DFT results

DFT-PBEsol run on Al₂GaP₃ (space group Imm2), [100] axis strained uniaxially by -2% finished: ε(0) = 11
CHGNet 0.3.0 (machine-learned potential) run on AlBN₂ (space group P3m1) finished: atomic volume = 8 Å^3/atom